DFT results

* FeRuRhGe [#216]: DFT (r2SCAN) Fe atomic magnetic moment μ(Fe) 3.32 μ_B, Ru atomic magnetic moment μ(Ru) 0.78 μ_B, Rh atomic magnetic moment μ(Rh) 0.55 μ_B
* AlSnSbO6 [P-31c]: DFT (r2SCAN) shear elastic modulus 122 GPa, Young's modulus 307 GPa, Poisson ratio (ν) 0.26, D_calc 6.30 g/cm^3, bulk modulus B 212 GPa, elastic anisotropy index Aᵁ 0.17
* Ca4SnS5 [#139]: DFT (r2SCAN) bulk modulus divided by modulus of rigidity 1.56, P-wave velocity VP 6.01 km s⁻¹, shear wave velocity 3.53 km s⁻¹, average sound velocity 3.92 km s⁻¹, T_Debye 407 K, minimal lattice thermal conductivity (k_min) 0.89 W m⁻¹ K⁻¹
* CuScTe2 [#12]: hybrid DFT (HSE06) calculated direct gap Eg^dir 0.88 eV, calculated band gap with SOC 0.48 eV, calculated lowest direct bandgap including spin-orbit interaction 0.63 eV
* Mg2Ni2Zn [#127]: DFT (r2SCAN) Ni quadrupolar coupling constant CQ (absolute value) 6.20 MHz, frequency of the uppermost Ni NQR line 3.15 MHz, principal component of the electric field gradient at the zinc site 7.16 ×10²¹ V/m², η of the EFG at Zn 0.00, Zn quadrupolar coupling constant CQ (absolute value) 21.1 MHz, frequency of the uppermost Zn NQR line 6.33 MHz
* SnGe2Se2S [#36]: r2SCAN+rVV10 shifted to the HSE06 gap n∞ 2.81, high-frequency dielectric constant 7.91, refractive index at 589 nm 3.39, long-wavelength birefringence 0.388, birefringence (λ = 589 nm) 0.712, direct-transition absorption onset at α = 1 × 10⁴ cm⁻¹ 2.04 eV
* Sr2Sn(OH)8 [#14]: r2SCAN+rVV10 hole eff. mass (15° from bc-plane normal) 5.3 m_e, hole mass along the b-axis 9.6 m_e, valence-band hole effective mass at an angle of 15° to c 20 m_e
* HfN [#194]: DFT (r2SCAN) DOS(EF) (with SOC) 0.10 per eV per atom, atomisation energy per atom including spin-orbit effects 7.32 eV per atom [experimental value: HfN (NaCl type, Fm-3m): cohesive energy = 8.03 eV per atom]
* GaSnBr3 [R3c]: hybrid DFT (HSE06) calculated direct gap Eg^dir 3.66 eV, calculated band gap with SOC 3.37 eV, calculated lowest direct bandgap including spin-orbit interaction 3.42 eV
* NbAu [#123]: DFT (r2SCAN) Nb 4d PDOS per atom integrated over occupied states 4.3, centre of gravity of the occupied Nb 4d states with respect to the Fermi energy -2.27 eV, Au 5d PDOS per atom integrated over occupied states 9.5, centre of gravity of the occupied Au 5d states with respect to the Fermi energy -5.40 eV
* C12H10CoN6O6 [#14]: r2SCAN+rVV10 principal component of the electric field gradient at the cobalt site 12.4 ×10²¹ V/m², η of the EFG at Co 0.64, Co quadrupolar coupling constant CQ (absolute value) 126 MHz, frequency of the uppermost Co NQR line 25.8 MHz
* Sr2Mg12Ga7 [#147]: DFT (r2SCAN) electronic DOS at the Fermi energy 0.49 per eV per atom
* ScZrMo2C3 [#8]: DFT (r2SCAN) closest Mo–C contact distance 2.05 Å, closest Zr–C contact distance 2.22 Å, closest Sc–C contact distance 2.24 Å
* KIO3 [#146]: hybrid DFT (HSE06) calculated direct gap Eg^dir 4.13 eV, calculated band gap with SOC 3.90 eV, calculated lowest direct bandgap including spin-orbit interaction 3.90 eV [experimental value: KIO3 (P1): optical gap = 4.02 eV (single crystal, 298 K, optical absorption edge)]
* Tl3NpO6 [#225]: DFT (r2SCAN) mean atomic volume 15.8 Å3/atom
* Li3LaBi2 [P-3m1]: r2SCAN shifted to the HSE06 gap calculated absorption onset energy minus bandgap 0.76 eV, direct-transition absorption onset at α = 10 × 10⁴ cm⁻¹ 1.33 eV, coefficient of direct absorption for 589 nm light 44 per μm, η_max of an ideal 0.5 μm thick solar cell (direct transitions only) 4.2 %
* La4MgZn2Al [#166]: DFT (r2SCAN) principal component of the electric field gradient at the magnesium site -0.19 ×10²¹ V/m², η of the EFG at Mg 0.00, Mg quadrupolar coupling constant CQ (absolute value) 0.923 MHz, frequency of the uppermost Mg NQR line 0.277 MHz, principal component of the electric field gradient at the zinc site 0.19 ×10²¹ V/m², η of the EFG at Zn 0.00
* W3Cr3B4 [#38]: DFT (r2SCAN) shortest B–B bond length 1.82 Å, closest Cr–B contact distance 2.25 Å, closest W–B contact distance 2.31 Å
* PbZn2F6 [P-31m]: hybrid DFT (HSE06) calculated direct gap Eg^dir 6.16 eV, calculated band gap with SOC 5.34 eV, calculated lowest direct bandgap including spin-orbit interaction 5.74 eV
* Ba2SiAs2 [#14]: r2SCAN+rVV10 average QTAIM charge of Ba 1.31 e, average QTAIM charge of Si 0.38 e, average QTAIM charge of As -1.50 e
* KMnCl3·2H2O [#2]: hybrid DFT (HSE06) calculated direct gap Eg^dir 5.08 eV
* Tl4MoF7 [#12]: r2SCAN+U splitting between the top valence band and the next same-spin band 0.05 eV
* Sm3MgAlS7 [#173]: hybrid DFT (HSE06) (remark: 4f levels left out) calculated direct gap Eg^dir 3.77 eV
* RbNpCl5 [#15]: r2SCAN+U enthalpy of formation -2.15 eV per atom